DFT results

rhombohedral Sr3Rh2Zn (No. 167), neutral missing Zn atom (VZn), 24-atom supercell by DFT-r2SCAN -> density of states within about 0.4 eV of the Fermi level 0.485 states/eV per atom
A15 Mo3Al by HSEsol -> density of states within about 0.4 eV of the Fermi level 0.354 states/eV per atom
trigonal Si11C (No. 156) by DFT-r2SCAN -> density of states within about 0.4 eV of the Fermi level 0.058 states/eV per atom
ZrGa2-type TiAl2 by r²SCAN+rVV10 -> density of states within about 0.4 eV of the Fermi level 0.445 states/eV per atom
tetragonal Sr2Pd3InSn4 (No. 115), neutral native In interstitial (In_i), 30-atom supercell by DFT-r2SCAN -> density of states within about 0.4 eV of the Fermi level 0.346 states/eV per atom
A15 Nb3Ir, substitutional Fe on the Ir site (FeIr), substituted fraction x = 1/8 by r²SCAN+rVV10 -> density of states within about 0.4 eV of the Fermi level 0.679 states/eV per atom
hexagonal HfSe (No. 194), neutral missing Hf atom (VHf), 36-atom supercell by DFT-PBEsol -> density of states within about 0.4 eV of the Fermi level 0.342 states/eV per atom
Mn2Ga2Se5, sheet by DFT-r2SCAN (remark: not the ground state) -> density of states within about 0.4 eV of the Fermi level 0.083 states/eV per atom, spin polarisation near the Fermi level 63.29 %, largest spin moment on one atom 4.536 μB
tetragonal MnFe3N4 (No. 121) by MVS -> density of states within about 0.4 eV of the Fermi level 0.801 states/eV per atom
tetragonal NbWMo14 (No. 123), neutral H at an interstitial site (H_i), 32-atom supercell by DFT-HSE06 -> density of states within about 0.4 eV of the Fermi level 0.418 states/eV per atom
monoclinic Zr3Nb4N7 (No. 8), neutral missing Zr atom (VZr) (site 2 of 3), 42-atom supercell by DFT-PBEsol -> density of states within about 0.4 eV of the Fermi level 0.328 states/eV per atom
orthorhombic YAuGe (No. 63) by DFT-r2SCAN -> density of states within about 0.4 eV of the Fermi level 0.367 states/eV per atom
1T-NbS2 (No. 164), substitutional Zn on the Nb site (ZnNb), substituted fraction x = 1/9 by r²SCAN+D3(BJ) -> density of states within about 0.4 eV of the Fermi level 0.423 states/eV per atom
trigonal Mg3Y3PdAuCu (No. 143) by rev-vdW-DF2 -> density of states within about 0.4 eV of the Fermi level 0.756 states/eV per atom
trigonal Ca2LaSe3 (No. 164), neutral B at an interstitial site (B_i), 24-atom supercell by DFT-PBEsol -> density of states within about 0.4 eV of the Fermi level 0.225 states/eV per atom
triclinic Hf3Sn2Se5Te5 (No. 1) by OFR2 -> density of states within about 0.4 eV of the Fermi level 0.201 states/eV per atom
monoclinic ordered HfS1.75Te0.25 (No. 6) by rVV10 -> density of states within about 0.4 eV of the Fermi level 0.169 states/eV per atom
Ti2WMn3 (P4/mmm) by SOGGA -> density of states within about 0.4 eV of the Fermi level 0.689 states/eV per atom, spin polarisation near the Fermi level -21.83 %, largest spin moment on one atom 0.733 μB
hexagonal MnFe (No. 187), substitutional Mo on the Fe site (MoFe), substituted fraction x = 1/18 by AM05 -> density of states within about 0.4 eV of the Fermi level 1.230 states/eV per atom
NiAs-type AlAs, substitutional Si on the Al site (SiAl), substituted fraction x = 1/18 by BEEF-vdW -> density of states within about 0.4 eV of the Fermi level 0.212 states/eV per atom
orthorhombic MnFePtNi (No. 44) by DFT-PBEsol -> density of states within about 0.4 eV of the Fermi level 1.297 states/eV per atom, largest spin moment on one atom 2.711 μB
Ti3ZnC2 (P63/mmc) by DFT-PBEsol -> density of states within about 0.4 eV of the Fermi level 0.516 states/eV per atom
tetragonal AgNi5Te8 (No. 119), neutral antisite Ag on the Te sublattice (AgTe) (next to 4 Ni), 28-atom supercell by r²SCAN+SOC -> density of states within about 0.4 eV of the Fermi level 0.560 states/eV per atom
tetragonal Cs2IrClBr5 (No. 107), neutral missing Br atom (VBr) (site 1 of 2), 36-atom supercell by DFT (LDA) -> density of states within about 0.4 eV of the Fermi level 0.782 states/eV per atom, spin polarisation near the Fermi level -14.91 %, net spin moment of the cell 2.648 μB, largest spin moment on one atom 0.423 μB